DFT results

G0W0 from r2SCAN (with r2SCAN's spin-orbit coupling added) run on orthorhombic AcRhS3 (#62) finished: minimum vertical band gap from one-shot GW with spin-orbit coupling = 1.63 eV, calculated difference between the direct and fundamental band gaps (G0W0+SOC) = 0.08 eV
G0W0 from r2SCAN run on LiBO2 (Cc) finished: minimum vertical band gap from one-shot GW with spin-orbit coupling = 12.05 eV, calculated difference between the direct and fundamental band gaps (G0W0+SOC) = 0.28 eV